Computed values

TiAs (space group P63/mmc) (+3% uniaxial strain along [11-20]) was studied in hybrid DFT (HSE06), where its electronic DOS in a window of about ±0.2 eV centered on the Fermi energy equals 0.319 states/eV per atom, its strain energy per atom equals 6.144 meV/atom and its longitudinal stress in uniaxial tension (+) or compression (−) equals 4.283 GPa. Within DFT (r2SCAN), Ir2Si (space group Fm-3m) is found to have a minimum optical phonon frequency ω_min at the Γ point (imaginary modes negative) of 160.1 1/cm. Within DFT (LDA), VRu2Si (space group Fm-3m) (at 10 GPa) (remark: not the ground state) is found to have a total magnetic moment per atom of 0.14 μB/atom. Within SevenNet-l3i5+D3(BJ) (machine-learned potential), Al5PAsSb3 (space group Imm2) (at 1 GPa) is found to have an atomic volume of 25.5 A^3/atom. HfTiOS (space group R3m) was studied in DFT (PBEsol), where its directionally averaged resistivity–mean free path product equals 12.31 10⁻¹⁶ Ω m², its resistivity–mean free path product in the basal plane equals 11.01 10⁻¹⁶ Ω m², its ρ_0λ along c equals 16.16 10⁻¹⁶ Ω m², its VRH Poisson's ratio equals 0.279, its polycrystalline P-wave velocity equals 5.986 km s⁻¹ and its transverse sound velocity v_t of the polycrystalline aggregate equals 3.316 km s⁻¹. Within EAM (force field), Ta8Al (space group I4/mmm) (+1% biaxial strain in the (001) plane, other dimensions held) is found to have a strain energy per atom of 4.047 meV/atom and a mean in-plane stress σ_∥ (positive = tensile) of 3.522 GPa. Within DFT (r2SCAN), CsI2Cl (space group R-3m) is found to have an orientationally averaged electronic relative permittivity ε_r,∞ of 4.263 and a direction-averaged n(0) of 2.065. Within PET-OMAD-S+D3(BJ) (machine-learned potential), Ag2Se (space group P212121) (remark: doubtful: it relaxed to a cell whose proportions differ from the given one's by over 8%) is found to have a maximum phonon frequency at Γ (simulation cell) of 205.5 1/cm. ordered Ba0.5Sr0.25Ca0.25CO3 (space group Pm) was studied in DFT (PBEsol) (remark: doubtful), where its hole effective mass (harmonic mean over directions) equals 2.518 m_0. Within MACE-MPA-0 (machine-learned potential), BaMg2Zn (space group R3m) is found to have a Voigt–Reuss–Hill shear modulus of 13.22 GPa, a Young's modulus (Voigt–Reuss–Hill average) of 33.44 GPa, an elastic modulus C11 of 44.59 GPa, an elastic modulus C12 of 16.07 GPa, an elastic modulus C13 of 15.87 GPa and an elastic modulus C33 of 31.16 GPa. Ti2Cu (space group Fmmm) was studied in optPBE-vdW, where its atomic volume equals 15.5 A^3/atom. ZrCu2Ge (space group P63/mmc) was studied in MACE-MPA-0 (machine-learned potential), where its minimum optical phonon frequency ω_min at the Γ point (imaginary modes negative) equals 86.59 1/cm.